First-principles data

Task: estimate the transition-state theory on RPBE//r2SCAN+rVV10 result for the reaction H* + H* → H2(g) (recombinative desorption) at the two atoms of one dimer (Ge-H and Ge-H) on otherwise clean Ge(001)-2×1 under −1.5% in-plane strain (surface supercell of 2.48 nm²) (remark: r2SCAN+rVV10 missed its lab check on barriers; a higher saddle may lie on the way; other bonds change too; the surface rearranged as it relaxed).
Answer: lg(k/s⁻¹) at 300 °C -1.0, lg(k/s⁻¹) at 400 °C 1.2 and lg(k/s⁻¹) at 500 °C 2.8